Crystal; Space group; Case; Theory; Result
Mg5CdO6; C2/m; neutral vacancy on the magnesium sublattice (site 2 of 3), periodic cell with 24 atoms; RPBE; "total magnetic moment per cell 2 μB; largest local magnetic moment (spin contribution) 0.162 μB"
Li2AuP; P6_3/mmc; -; PET-OMat-S (machine-learned potential); formation enthalpy -0.61 eV per atom